Computed values

HSE06-D3(BJ)//r2SCAN+rVV10 run on YF3 (010) surface, reaction Y* + 3 F* + C2H6(g) → Y vacancy + YF2(C2H5)(g) + HF(g) at a top Y atom (originally bonded to 8 F), periodic surface cell, 1.66 nm² in area (remark: r2SCAN+rVV10 missed its lab check on which materials etch) finished: net reaction energy per atom removed = 8.58 eV